First-principles data

According to r²SCAN+U, CaCoF₆ [R3̄] has a size of the Co NMR quadrupolar coupling CQ of 147 MHz, a highest zero-field quadrupole resonance frequency of the Co nuclei of 31.4 MHz, an electric field gradient Vzz at F of 18.5 ×10²¹ V/m² and an EFG asymmetry parameter η at the F site of 0.07.

At the r2SCAN level, Zr₅Pb₃Se [P6₃/mcm] shows a Se 4p orbital occupancy per atom of 4.4 and an occupied Se 4p band centre relative to EF of -5.39 eV.

At the r²SCAN shifted to the HSE06 gap level, Tl₂EuP₄O₁₂ [I4̄] shows a n(0) of 1.75, an optical dielectric constant of 3.07, a refractive index at a wavelength of 589 nm of 2.03, a long-wavelength refractive-index anisotropy of 0.044, a birefringence at 589 nm of 0.143 and a direct absorption onset at α = 1 μm⁻¹ of 2.01 eV.

According to r²SCAN+rVV10, BaAu₂BiSb [P2₁/m] has an interband ε2 averaged over 800–2500 nm of 26.

According to r²SCAN+rVV10 shifted to the HSE06 gap, GeSCl₂ [Pnna] has a refractive index for 589 nm light polarised parallel to the a-axis of 1.97, a refractive index at 589 nm for light polarized along b of 1.96 and a nc(589 nm) of 1.92.

According to r²SCAN+rVV10, C18H26Lu2N2O20 [P-1] has a V/N of 10 Å³ per atom.

At the r²SCAN shifted to the HSE06 gap level, K₂NHS₂O₆ [C2/c] shows a n(0) of 1.56, an optical dielectric constant of 2.45, a refractive index at a wavelength of 589 nm of 1.57, a long-wavelength refractive-index anisotropy of 0.008, a birefringence at 589 nm of 0.008 and an Abbe number (νd) of 79.

According to r²SCAN shifted to the HSE06 gap, KCoTiSe₃ [P2₁/m] has a n(0) of 3.24, an optical dielectric constant of 10.5, a refractive index at a wavelength of 589 nm of 3.14, a long-wavelength refractive-index anisotropy of 1.078, a birefringence at 589 nm of 0.667 and a direct absorption onset at α = 1 μm⁻¹ of 0.94 eV.

According to r2SCAN, Sc₂Ir₅Sn [Pbam] has an electric field gradient Vzz at Sc of -1.05 ×10²¹ V/m², an EFG asymmetry parameter η at the Sc site of 0.11, a size of the Sc NMR quadrupolar coupling CQ of 5.57 MHz, a highest zero-field quadrupole resonance frequency of the Sc nuclei of 1.19 MHz, an electric field gradient Vzz at Sn of -6.76 ×10²¹ V/m² and an EFG asymmetry parameter η at the Sn site of 0.23.

At the r2SCAN level, ZrPd₁₅Bi₄ [P4/mmm] shows a N_4d(EF) of Zr in states/(eV·Zr atom) of 0.56, a N_4d(EF) of Pd in states/(eV·Pd atom) of 0.56, a N_6s(EF) of Bi in states/(eV·Bi atom) of 0.061 and a N_6p(EF) of Bi in states/(eV·Bi atom) of 1.14.

According to HSE06, V₄O₃F₅ [Cm] has a calculated energy band gap of 0.9 eV.

According to r2SCAN, CaLaGa2 [Amm2] has a closest Ga–Ga contact distance of 2.63 Å, a Ca–Ga nearest-neighbor distance of 3.20 Å and a La–Ga nearest-neighbor distance of 3.22 Å.